Within transition-state theory on HSE06-D3(BJ)//r²SCAN+rVV10, the reaction Ge-H* + HfCl4 → Ge-HfCl3* + HCl (ligand exchange on a hydrogen-ended surface) on Ge(100)-(2×1):H, one H per surface dimer atom (1.28 nm² cell) (remark: not checked against measurements; the products lie above the transition state) is found to have a log10 of the rate constant of crossing the barrier in s⁻¹ (from the adsorbed state, 300 °C) of 0.5 and a log10 of the rate constant of crossing the barrier in s⁻¹ (from the adsorbed state, 400 °C) of 2.4. The reaction N-H* + HfCl4 → N-HfCl3* + HCl (first ligand exchange) on amorphous Si3N4 with 4.3 NH2 and 4.3 NH per nm² (1.16 nm² cell) was studied in transition-state theory on HSE06-D3(BJ)//r²SCAN+rVV10 (remark: r2SCAN+rVV10 missed its lab check on barriers; a lower path may exist; its edge-sharing tetrahedra may be unusually reactive; one patch of a glass that a learned potential made; the products lie above the transition state), where its log10 of the rate constant of crossing the barrier in s⁻¹ (from the adsorbed state, 100 °C) equals -0.9, its log10 of the rate constant of crossing the barrier in s⁻¹ (from the adsorbed state, 200 °C) equals 2.2, its log10 of the rate constant of crossing the barrier in s⁻¹ (from the adsorbed state, 300 °C) equals 4.2 and its log10 of the rate constant of crossing the barrier in s⁻¹ (from the adsorbed state, 400 °C) equals 5.6. Within transition-state theory on ωB97M-V//r²SCAN+rVV10 with a CCSD(T) cluster correction, the reaction O-AlMe(OiPr)* + NH3 → O-Al(NH2)(OiPr)* + CH4 (co-reactant's ligand exchange; following O-H* + AlMe2(OiPr) → O-AlMe(OiPr)* + CH4; the grafted Al is bonded to one O and one OH of the surface) on silanol-terminated SiO2(101) in the α-cristobalite structure, αOH = 4.9 OH/nm² (single silanols only) (1.63 nm² cell) (remark: r2SCAN+rVV10 missed its lab check on barriers) is found to have a log10 of the rate constant of crossing the barrier in s⁻¹ (from the adsorbed state, 300 °C) of -1.7 and a log10 of the rate constant of crossing the barrier in s⁻¹ (from the adsorbed state, 400 °C) of 0.5. The reaction Si2H6(g) → Si2H5* + H* (dissociative adsorption) at the two atoms of one dimer (bare Ge and bare Ge) on clean, fully strained Si0.75Ge0.25(001)-2×1, lattice-matched in plane to Si (strain −1.0%) (2.36 nm² cell) was studied in transition-state theory on HSE06-D3(BJ)//r²SCAN+rVV10 (remark: r2SCAN+rVV10 missed its lab check on barriers; one random arrangement of the alloy), where its log10 of the rate constant of crossing the barrier in s⁻¹ (from the adsorbed state, 800 °C) equals 9.2 and its log10 of the rate constant of crossing the barrier in s⁻¹ (from the adsorbed state, 1000 °C) equals 9.6. Within transition-state theory on r²SCAN+rVV10, the reaction Ge (second layer) + Si (top layer) → Ge (top layer) + Si (second layer) (direct exchange between the top two layers; the two bonded atoms swap places directly, with no adatom or vacancy to help) on clean Si(001)-2×1 with −1.5% in-plane biaxial strain (2.29 nm² cell) (remark: not checked against measurements; a bare dimer is flat rather than buckled in some state) is found to have a log10 of the rate constant of crossing the barrier in s⁻¹ (400 °C) of 1.8, a log10 of the rate constant of crossing the barrier in s⁻¹ (600 °C) of 4.5, a log10 of the rate constant of crossing the barrier in s⁻¹ (800 °C) of 6.1 and a log10 of the rate constant of crossing the barrier in s⁻¹ (1000 °C) of 7.3. Within transition-state theory on RPBE//r²SCAN+rVV10, the ligand transfer F* + Al(CH3)3 → CH3* + AlF(CH3)2, which hands CH3 to the added Zr atom (originally bonded to 6 F) on β-ZrF4(100) with one additional formula unit of ZrF4 (1.54 nm² cell) (remark: r2SCAN+rVV10 missed its lab check on barriers; a lower path may exist; the products lie above the transition state) is found to have a log10 of the rate constant of crossing the barrier in s⁻¹ (from the adsorbed state, 150 °C) of 5.0, a log10 of the rate constant of crossing the barrier in s⁻¹ (from the adsorbed state, 250 °C) of 6.6 and a log10 of the rate constant of crossing the barrier in s⁻¹ (from the adsorbed state, 350 °C) of 7.6. The reaction SiCl4(g) + H* → SiCl3* + HCl(g) (exchange with a surface group; the two bonds swap partners) at a surface Si atom at a step's edge on H/Si(001)-(2×1) with unrebonded SB-type steps (4.73 nm² cell) was studied in transition-state theory on rev-vdW-DF2//r²SCAN+rVV10 (remark: not checked against measurements), where its log10 of the rate constant of crossing the barrier in s⁻¹ (from the adsorbed state, 800 °C) equals 1.5. The reaction PH2* → PH* + H* (decomposition of an adsorbed fragment; the group's H moves to a surface C atom that is bonded to its site) at two bonded surface atoms (Si-PH2 and bare C) on 4H-SiC(11-20) with all other sites capped by H (1.07 nm² cell) was studied in transition-state theory on ωB97M-V//r²SCAN+rVV10 (remark: r2SCAN+rVV10 missed its lab check on barriers), where its log10 of the rate constant of crossing the barrier in s⁻¹ (1100 °C) equals 9.1, its log10 of the rate constant of crossing the barrier in s⁻¹ (1350 °C) equals 9.7 and its log10 of the rate constant of crossing the barrier in s⁻¹ (1600 °C) equals 10.2. The reaction AlCl3(g) → AlCl2* + Cl* (dissociative adsorption; AlCl2 goes to the N atom and Cl to the Ga atom) at two bonded surface atoms (bare Ga and bare N) on pristine GaN(11-20) (1.14 nm² cell) was studied in transition-state theory on RPBE//r²SCAN+rVV10 (remark: r2SCAN+rVV10 missed its lab check on barriers), where its log10 of the rate constant of crossing the barrier in s⁻¹ (from the adsorbed state, 700 °C) equals 5.0, its log10 of the rate constant of crossing the barrier in s⁻¹ (from the adsorbed state, 900 °C) equals 6.3 and its log10 of the rate constant of crossing the barrier in s⁻¹ (from the adsorbed state, 1100 °C) equals 7.3. Within transition-state theory on r²SCAN+rVV10, the etch step *ReCl2 + *Cl → ReCl3(g) (the Re is an adatom, and takes Cl from the terrace) on Re(0001) whose terrace holds 5.7 Cl atoms per nm² (1.05 nm² cell) (remark: not checked against measurements; the products lie above the transition state) is found to have a log10 of the rate constant of crossing the barrier in s⁻¹ (25 °C) of -4.5, a log10 of the rate constant of crossing the barrier in s⁻¹ (250 °C) of 2.9 and a log10 of the rate constant of crossing the barrier in s⁻¹ (600 °C) of 6.8. Within transition-state theory on HSE06-D3(BJ)//r²SCAN+rVV10 with a CCSD(T) cluster correction, the reaction Cl* + H* → HCl(g) (recombinative desorption) at the two atoms of one dimer (Si-Cl and Sn-H) on otherwise hydrogen-covered silicon (001)-(2×1) surface (2.36 nm² cell) (remark: r2SCAN+rVV10 missed its lab check on barriers; the products lie above the transition state) is found to have a log10 of the rate constant of crossing the barrier in s⁻¹ (400 °C) of -2.7, a log10 of the rate constant of crossing the barrier in s⁻¹ (600 °C) of 0.9, a log10 of the rate constant of crossing the barrier in s⁻¹ (800 °C) of 3.2 and a log10 of the rate constant of crossing the barrier in s⁻¹ (1000 °C) of 4.8. Within transition-state theory on rev-vdW-DF2//r²SCAN+rVV10, the reaction Ga(C2H5)3(g) + H* → Ga(C2H5)2* + C2H6(g) (exchange with a surface group; the molecule's C atom bonds to the surface group's H atom, and the rest of the molecule stays on the surface) at a surface P atom on H-covered InP(001)-2×2 (one H on each dimer, 1.39 nm² cell) (remark: not checked against measurements) is found to have a log10 of the rate constant of crossing the barrier in s⁻¹ (from the adsorbed state, 400 °C) of 6.5, a log10 of the rate constant of crossing the barrier in s⁻¹ (from the adsorbed state, 550 °C) of 7.6 and a log10 of the rate constant of crossing the barrier in s⁻¹ (from the adsorbed state, 700 °C) of 8.4. The reaction N-AlCl2* + NH3 → N-AlCl(NH2)* + HCl (co-reactant's ligand exchange; following N-H* + AlCl3 → N-AlCl2* + HCl; the grafted Al is bonded to one N and two NH2 of the surface) on AlN(10-10), with one NH2 on each top Al and one H on each top N (0.93 nm² cell) was studied in transition-state theory on HSE06-D3(BJ)//r²SCAN+rVV10 (remark: r2SCAN+rVV10 missed its lab check on barriers; a higher saddle may lie on the way; the products lie above the transition state), where its log10 of the rate constant of crossing the barrier in s⁻¹ (from the adsorbed state, 300 °C) equals 3.7 and its log10 of the rate constant of crossing the barrier in s⁻¹ (from the adsorbed state, 400 °C) equals 4.9. Within transition-state theory on r²SCAN+rVV10, the reaction SiH2Cl* → SiH2* + Cl* (further dissociation; following SiH2Cl2 → SiH2Cl* + Cl*; the grafted Si is bonded to three Rh of the surface) on Rh(111) surface, no adsorbates or surface termination groups (0.99 nm² cell) (remark: not checked against measurements; r2SCAN+rVV10's magnetism here may be an artefact) is found to have a log10 of the rate constant of crossing the barrier in s⁻¹ (from the start of the path, 100 °C) of 11.8, a log10 of the rate constant of crossing the barrier in s⁻¹ (from the start of the path, 200 °C) of 12.0, a log10 of the rate constant of crossing the barrier in s⁻¹ (from the start of the path, 300 °C) of 12.1 and a log10 of the rate constant of crossing the barrier in s⁻¹ (from the start of the path, 400 °C) of 12.2. Within transition-state theory on ωB97M-V//r²SCAN+rVV10, the reaction H* + H* → H2(g) (recombinative desorption) at two bonded surface atoms (Ga-H and As-H) on otherwise clean GaAs(111)A-2×2 (1.66 nm² cell) (remark: r2SCAN+rVV10 missed its lab check on barriers; a higher saddle may lie on the way) is found to have a log10 of the rate constant of crossing the barrier in s⁻¹ (400 °C) of 1.9, a log10 of the rate constant of crossing the barrier in s⁻¹ (550 °C) of 3.9 and a log10 of the rate constant of crossing the barrier in s⁻¹ (700 °C) of 5.4. Within transition-state theory on r²SCAN+rVV10, the reaction S (adatom) + Si (top layer) → S (top layer) + Si (adatom) (an adatom's exchange into the top layer) on clean Si(001)-2×1 with −3.0% in-plane biaxial strain (2.22 nm² cell) (remark: not checked against measurements) is found to have a log10 of the rate constant of crossing the barrier in s⁻¹ (400 °C) of 1.3, a log10 of the rate constant of crossing the barrier in s⁻¹ (600 °C) of 4.0, a log10 of the rate constant of crossing the barrier in s⁻¹ (800 °C) of 5.7 and a log10 of the rate constant of crossing the barrier in s⁻¹ (1000 °C) of 6.8.